First-principles data

PBEsol run on Mo in Im-3m, step along [010] on the (100) surface, unreconstructed, one layer high, from the vicinal (501) surface with terraces 7.8 Å wide finished: decrease in step formation energy per step period upon structural relaxation = 81 meV, excess broken bonds over the flat terrace per repeat unit of the step edge (bond length ≤ 3.25 Å) = 1, repeat distance along the step = 3.13 angstrom, ledge height = 1.56 angstrom
PBEsol run on Ru in P63/mmc, step along [1-210] (that of faces tilted towards (10-10)) on the (10-11) surface, unreconstructed, terrace ending in a close pair of planes, one layer high, from the vicinal (40-43) surface with terraces 18.2 Å wide, second lowest-energy edge termination in PBEsol, whose least coordinated atom is Ru with 6 neighbours finished: decrease in step formation energy per step period upon structural relaxation = 79 meV, excess broken bonds over the flat terrace per repeat unit of the step edge (bond length ≤ 3.15 Å) = 2.62, repeat distance along the step = 2.69 angstrom, ledge height = 2.04 angstrom
PBEsol run on NiAl in Pm-3m, step along [001] on the (110) surface, unreconstructed, one layer high, from the vicinal (320) surface with terraces 10.1 Å wide, lowest-energy edge termination in PBEsol at midway chemical potentials, whose least coordinated atom is Al with 8 neighbours, with 0.5 more Al atoms per period than the crystal and its terraces would have finished: decrease in step formation energy per step period upon structural relaxation = 61 meV, excess broken bonds over the flat terrace per repeat unit of the step edge (bond length ≤ 2.98 Å) = 2, repeat distance along the step = 2.86 angstrom, ledge height = 2.02 angstrom
PBEsol run on cubic Cu in Fm-3m, densely packed step exposing a triangular microfacet (step B) on the (111) facet, non-reconstructed (775) vicinal slab, 1 ML step height, 13.8 Å terrace width finished: decrease in step formation energy per step period upon structural relaxation = 42 meV, excess broken bonds over the flat terrace per repeat unit of the step edge (bond length ≤ 3.03 Å) = 2, repeat distance along the step = 2.52 angstrom, ledge height = 2.06 angstrom
PBEsol run on CoSi2, A-type step on the (111) surface, cubic fluorite, unreconstructed, terrace termination: full Si-Co-Si layer, step height: one layer, vicinal plane: (112), terrace width: 8.7 Å, edge: second lowest in PBEsol energy at midpoint μ, least coordinated edge atom: Si (CN 5), edge composition: stoichiometric finished: decrease in step formation energy per step period upon structural relaxation = 63 meV, excess broken bonds over the flat terrace per repeat unit of the step edge (bond length ≤ 2.76 Å) = 2.67, repeat distance along the step = 3.76 angstrom, ledge height = 3.07 angstrom
PBEsol run on cubic Rh in Fm-3m, [011] step on the (100) surface, non-reconstructed (5 -1 1) vicinal slab, 1 ML step height, 6.7 Å terrace width finished: decrease in step formation energy per step period upon structural relaxation = 52 meV, excess broken bonds over the flat terrace per repeat unit of the step edge (bond length ≤ 3.20 Å) = 1, repeat distance along the step = 2.67 angstrom, ledge height = 1.89 angstrom
PBEsol run on WSi2, [3-31] step on the (110) surface, C11b structure, unreconstructed, one layer high, from the vicinal (2 1 -3) surface with terraces 3.4 Å wide finished: decrease in step formation energy per step period upon structural relaxation = 217 meV, excess broken bonds over the flat terrace per repeat unit of the step edge (bond length ≤ 3.13 Å) = 6, repeat distance along the step = 7.84 angstrom, ledge height = 2.27 angstrom
PBEsol run on NiSi2, densely packed step exposing a triangular microfacet (step B) on the (111) facet, fluorite structure, unreconstructed, full Si-Ni-Si trilayer termination, stoichiometric single-layer step on vicinal (331), terrace width 7.7 Å, most stable edge in PBEsol at midpoint chemical potentials, lowest-coordinated edge atom 6-fold Ni finished: decrease in step formation energy per step period upon structural relaxation = 132 meV, excess broken bonds over the flat terrace per repeat unit of the step edge (bond length ≤ 2.80 Å) = 1.33, repeat distance along the step = 3.81 angstrom, ledge height = 3.11 angstrom
PBEsol run on Al3Sc, densely packed step exposing a triangular microfacet (step B) on the (111) facet, L12 structure, unreconstructed, one layer high, from the vicinal (221) surface with terraces 8.3 Å wide, lowest-energy edge termination in PBEsol at midway chemical potentials, whose least coordinated atom is Sc with 7 neighbours, with 0.33 more Sc atoms per period than the crystal and its terraces would have finished: decrease in step formation energy per step period upon structural relaxation = -11 meV, excess broken bonds over the flat terrace per repeat unit of the step edge (bond length ≤ 3.46 Å) = 4, repeat distance along the step = 5.76 angstrom, ledge height = 2.35 angstrom
PBEsol run on MoSi2, [3-31] step on the (110) surface, C11b structure, unreconstructed, one layer high, from the vicinal (2 1 -3) surface with terraces 3.4 Å wide finished: decrease in step formation energy per step period upon structural relaxation = 203 meV, excess broken bonds over the flat terrace per repeat unit of the step edge (bond length ≤ 3.13 Å) = 6, repeat distance along the step = 7.82 angstrom, ledge height = 2.26 angstrom
PBEsol run on cubic Pb in Fm-3m, [011] step on the (100) surface, non-reconstructed (9 -1 1) vicinal slab, 1 ML step height, 15.7 Å terrace width finished: decrease in step formation energy per step period upon structural relaxation = 35 meV, excess broken bonds over the flat terrace per repeat unit of the step edge (bond length ≤ 4.18 Å) = 1, repeat distance along the step = 3.49 angstrom, ledge height = 2.46 angstrom
PBEsol run on cubic RuAl in Pm-3m, [1-11] step on the (110) surface, non-reconstructed (3 2 -1) vicinal slab, 1 ML step height, 6.1 Å terrace width finished: decrease in step formation energy per step period upon structural relaxation = 199 meV, excess broken bonds over the flat terrace per repeat unit of the step edge (bond length ≤ 3.09 Å) = 4, repeat distance along the step = 5.16 angstrom, ledge height = 2.11 angstrom
PBEsol run on cubic TiN in Fm-3m, [011] step on the (100) surface, unreconstructed monolayer-high step on vicinal (7 -1 1) with 10.4 Å wide terraces, second most favorable edge termination in PBEsol at the midpoint of the chemical potential range, 3-fold Ti as its least coordinated atom, N-deficient by 0.5 atoms per step repeat compared with bulk plus terraces finished: decrease in step formation energy per step period upon structural relaxation = 249 meV, excess broken bonds over the flat terrace per repeat unit of the step edge (bond length ≤ 2.53 Å) = 2, repeat distance along the step = 2.98 angstrom, ledge height = 2.11 angstrom
PBEsol run on cubic Ir in Fm-3m, A-type step on the (111) surface, non-reconstructed (112) vicinal slab, 1 ML step height, 6.3 Å terrace width finished: decrease in step formation energy per step period upon structural relaxation = 152 meV, excess broken bonds over the flat terrace per repeat unit of the step edge (bond length ≤ 3.25 Å) = 2, repeat distance along the step = 2.71 angstrom, ledge height = 2.21 angstrom
PBEsol run on cubic Ta in Im-3m, [1-10] step on the (110) surface, non-reconstructed (9 9 -2) vicinal slab, 1 ML step height, 14.8 Å terrace width finished: decrease in step formation energy per step period upon structural relaxation = 392 meV, excess broken bonds over the flat terrace per repeat unit of the step edge (bond length ≤ 3.41 Å) = 4, repeat distance along the step = 4.64 angstrom, ledge height = 2.32 angstrom
PBEsol run on hexagonal Co in P63/mmc, non-close-packed step running along [1-100] on the (0001) surface, average of the two alternating single-layer steps on the unreconstructed stepped (11-28) surface with 4.9 Å wide terraces finished: decrease in step formation energy per step period upon structural relaxation = 81 meV, excess broken bonds over the flat terrace per repeat unit of the step edge (bond length ≤ 2.92 Å) = 4, repeat distance along the step = 4.25 angstrom, ledge height = 1.98 angstrom